Simulation summary

## adsorbate-free Ru (0001) facet, surface Ru atom (bonded to 9 Ru, and to O and C of the adsorbate; level with the adsorbate-free surface's top heavy atom; one of 2 alike) beside intact adsorbed Co(CO)3(NO), adsorbate coverage of 0.99 per nm²
RPBE ΔSCF on r²SCAN+rVV10 geometries results
remark: its lab check passed, but had no case like this; partly dissociated, with a bond stretched by over 18%
Ru 3d5/2 binding energy (referenced to the Fermi level, calibrated to one measured line): 279.80 eV
Ru 3d5/2 binding energy shift relative to the substrate peak: -0.19 eV

## clean RuAl(110), surface Ru atom (bonded to 6 Al and 4 Ru, and to 2 C of the adsorbate; 0.1 Å above the adsorbate-free surface's top heavy atom; one of 2 alike) beside intact adsorbed Pt(MeCp)Me3, adsorbate coverage of 1.00 per nm²
RPBE ΔSCF on r²SCAN+rVV10 geometries results
remark: its lab check passed, but had no case like this; partly dissociated, with a bond stretched by over 18%; its calibration, in a metal, may not carry over; at best metastable, as a reacted form is lower
Ru 3d5/2 binding energy (referenced to the Fermi level, calibrated to one measured line): 278.90 eV